First-principles data

MACE-MPA-0 (machine-learned potential) gives RhNiCo2Ru2 (Pmm2) an energy relative to the composition-weighted average of RuCoNi and RuCoRh in their Pmm2 forms of 10.31 meV per atom.